Calculated properties

- low-density amorphous SiO2 network, one triplet O2 molecule, in one cell's bottleneck (nearest atom of the empty glass 3.15 Å from its center), at the TS, where the tightest contact is O···O at 3.12 Å: r²SCAN+rVV10 (remark: the glass is a bond-switching model; the search can miss sites where the gas takes an electron or reacts; the top is approximate, as no saddle converged) highest harmonic frequency of the guest (host atoms fixed) 1640 cm^-1, 2nd highest harmonic frequency of the guest (host atoms fixed) 70 cm^-1, 3rd highest harmonic vibrational wavenumber of the guest in the rigid glass 60 cm^-1, 4th highest harmonic frequency of the guest (host atoms fixed) 50 cm^-1